DFT results

compound	space group	theory	calculated absorption edge offset above Eg [eV]	direct optical absorption onset E_onset at 10 μm⁻¹ [eV]	α_dir(589 nm) [per μm]	maximum theoretical PV efficiency for a 0.5-micrometer-thick absorber (direct absorption only) [%]
potassium gadolinium phosphide K₃GdP₂	Ibam, #72	r²SCAN+rVV10 shifted to the HSE06 gap	0.43	2.65	0.27	15.6